First-principles data

ZnPt (P-6m2), on the lattice of LiPt
functional: PBEsol
ρλ perpendicular to the c-axis: 7.146 10⁻¹⁶ Ω m²
ρ × λ parallel to the c axis: 6.477 10⁻¹⁶ Ω m²

ZrHfCN (P4/mmm), on the lattice of TiHfCN
functional: r2SCAN
ρλ perpendicular to the c-axis: 10.96 10⁻¹⁶ Ω m²
ρ × λ parallel to the c axis: 9.993 10⁻¹⁶ Ω m²

D022 titanium trialuminide, +1.6% [001] uniaxial strain, lateral dimensions fixed
functional: r2SCAN
ρλ perpendicular to the c-axis: 13.98 10⁻¹⁶ Ω m²
ρ × λ parallel to the c axis: 15.71 10⁻¹⁶ Ω m²
E_strained − E_unstrained: 2.973 meV per atom
uniaxial normal stress (compression negative): 3.696 GPa

body-centered cubic lithium, -1.5% isotropic strain within the (001) plane
functional: PBEsol
ρλ perpendicular to the c-axis: 9.388 10⁻¹⁶ Ω m²
ρ × λ parallel to the c axis: 9.424 10⁻¹⁶ Ω m²
E_strained − E_unstrained: -0.139 meV per atom
mean in-plane stress σ_∥ (positive = tensile): -0.075 GPa